Simulation summary

Compound	System	Functional	Remark	Result
F on O's site in a stack of monoclinic ZrO2(010) between TiN(001) electrodes with 5.5 more O per nm²	4.6 Å from the electrode's outer plane at interface 1, in the monoclinic ZrO2, at a site bonded to 3 Zr, 9.2×10¹³ per cm²	r2SCAN	one site in one model; not checked against measurements	formation energy with the electron reservoir at the electrode Fermi level and F₂ and O₂ molecules as the atomic reservoirs -0.58 eV
N interstitial in a monoclinic HfO₂(010) stack sandwiched between TiN(001) electrodes, with 3.7 more O atoms per nm²	interface 1, 1.7 Å from the electrode's surface plane, 9.4×10¹³ /cm²	r2SCAN	one site in one model; not checked against measurements	E_form (EF = electrode Fermi level, μ referenced to molecular N₂) 1.34 eV